Simulation summary

compound	space group	case	theory	remark	thin-film resistivity at 295 K (5 nm thick) [μΩ cm]	thin-film resistivity at 295 K (10 nm thick) [μΩ cm]	thin-film resistivity at 295 K (20 nm thick) [μΩ cm]
Ta3Be2	P4/mbm	(101) top surface, current along [010], single crystal with fully diffuse surfaces	r²SCAN + a Boltzmann size-effect model	not checked against measurements; its bulk resistivity comes from a calculation that missed its lab check; the phonons aren't converged	52.0	44.8	41.4